Calculated properties

At the r2SCAN level, Li2Ni3Zn4 (space group P-3m1) shows a r2SCAN resistivity of a square wire of width 8 nm at room temperature of 17.5 μΩ cm. According to r2SCAN, Au3Tl2Te2 (space group I213) has a r2SCAN resistivity of a square wire of width 8 nm at room temperature of 101.8 μΩ cm. At the r2SCAN level, Mo4N3 (space group Imm2) shows a r2SCAN resistivity of a square wire of width 8 nm at room temperature of 47.8 μΩ cm. At the r2SCAN level, Hf₄N₃ (space group R3̄m, No. 166) shows a r2SCAN resistivity of a square wire of width 8 nm at room temperature of 43.6 μΩ cm. According to r2SCAN, ScPt₂In₂ (space group P3̄m1, No. 164) has a r2SCAN resistivity of a square wire of width 8 nm at room temperature of 16.2 μΩ cm. According to r2SCAN, Ag₃ZnIn (space group P2₁/m, No. 11) has a r2SCAN resistivity of a square wire of width 8 nm at room temperature of 15.3 μΩ cm. According to r2SCAN, ScPd₂In₂ (space group P3̄m1, No. 164) has a r2SCAN resistivity of a square wire of width 8 nm at room temperature of 15.3 μΩ cm. At the r2SCAN level, Sc₅SbTe₅ (space group C2/m, No. 12) shows a r2SCAN resistivity of a square wire of width 8 nm at room temperature of 47.4 μΩ cm. According to r2SCAN, TiMoB (space group Cmcm, No. 63) has a r2SCAN resistivity of a square wire of width 8 nm at room temperature of 14.7 μΩ cm. According to r2SCAN, YAg (space group Pm-3m) has a r2SCAN resistivity of a square wire of width 8 nm at room temperature of 26.8 μΩ cm. At the r2SCAN level, InSnTe2 (space group R-3m) shows a r2SCAN resistivity of a square wire of width 8 nm at room temperature of 74.9 μΩ cm. According to r2SCAN, Cu3Au-type Zr₃In has a r2SCAN resistivity of a square wire of width 8 nm at room temperature of 52.5 μΩ cm. At the r2SCAN level, Zr₈ON₂ (space group C2/m, No. 12) shows a r2SCAN resistivity of a square wire of width 8 nm at room temperature of 75.5 μΩ cm. At the r2SCAN level, YIr₃P (space group I4mm, No. 107) shows a r2SCAN resistivity of a square wire of width 8 nm at room temperature of 39.9 μΩ cm. According to r2SCAN, Zr8C4O3 (space group R-3m) has a r2SCAN resistivity of a square wire of width 8 nm at room temperature of 54.5 μΩ cm. According to r2SCAN, LiMg₃Pb₂ (space group Pn3̄m, No. 224) has a r2SCAN resistivity of a square wire of width 8 nm at room temperature of 64.4 μΩ cm. At the r2SCAN level, CaCuAs₂ (space group Pnma, No. 62) shows a r2SCAN resistivity of a square wire of width 8 nm at room temperature of 56.4 μΩ cm. At the r2SCAN level, Ag₂Au₉In (space group C2/m, No. 12) shows a r2SCAN resistivity of a square wire of width 8 nm at room temperature of 17.4 μΩ cm. At the r2SCAN level, Sc₃Ti₅N₈ (space group R3̄m, No. 166) shows a r2SCAN resistivity of a square wire of width 8 nm at room temperature of 36.1 μΩ cm. According to r2SCAN, Y₄ZnS₂ (space group Cmcm, No. 63) has a r2SCAN resistivity of a square wire of width 8 nm at room temperature of 73.7 μΩ cm. At the r2SCAN level, Ni₂TaAl (space group Fm3̄m, No. 225) shows a r2SCAN resistivity of a square wire of width 8 nm at room temperature of 72.6 μΩ cm. At the r2SCAN level, CaRuB (space group P4/nmm) shows a r2SCAN resistivity of a square wire of width 8 nm at room temperature of 28.3 μΩ cm. According to r2SCAN, Heusler YAu₂In (space group Fm3̄m, No. 225) has a r2SCAN resistivity of a square wire of width 8 nm at room temperature of 32.9 μΩ cm. At the r2SCAN level, Rb₆KO (space group C2/c, No. 15) shows a r2SCAN resistivity of a square wire of width 8 nm at room temperature of 52.0 μΩ cm.